Computed values

Task: estimate the r2SCAN+D3(BJ) result for H substituting for O (site 1 of 6) in TaNbO5 (space group C2) (1 in 20).
Answer: ΔE_sub 5.1 eV

Task: estimate the rVV10 result for an iron-for-indium substitution (FeIn) in trigonal InSiTe3 (space group P-31m) (1 in 6) (remark: doubtful).
Answer: ΔE_sub 1.3 eV